Simulation summary

Within PBEsol, P substituting for Te (site 2 of 2) in Sn2AsTe (P-3m1) (1 in 9) is found to have a density of states N(E) averaged over approximately E_F ± 0.4 eV of 0.457 states/eV per atom. Within PBEsol, the VRh2Pt(1 0 0) surface (Ama2, #40) (film 6.5 angstroms in thickness) is found to have a γ_surf of 2.49 J m⁻². Within LDA, the K2MgH3F(1 0 0) surface (Immm, #71) (film 9.9 angstroms in thickness) is found to have an electron affinity (EA) of 0.98 eV. Ba2Zn3Ga4Sn (P-4m2) was studied in r2SCAN, where its density of states N(E) averaged over approximately E_F ± 0.4 eV equals 0.340 states/eV per atom.